DFT results

With MACE-MPA-0 (machine-learned potential), we obtain for Hf₂Au₃Cu in P4mm, tetragonal a Hill-averaged shear modulus GH of 24.91 GPa, a Hill Young's modulus EH of 70.86 GPa, an elastic modulus C11 of 153.2 GPa, an elastic modulus C12 of 152.5 GPa, an elastic modulus C13 of 125.0 GPa and an elastic modulus C33 of 287.7 GPa.

With PET-OMAD-S (machine-learned potential), we obtain for In2B3P5 in Imm2 a frequency of the lowest Γ-point optical mode (negative values denote imaginary frequencies) of 49.89 1/cm.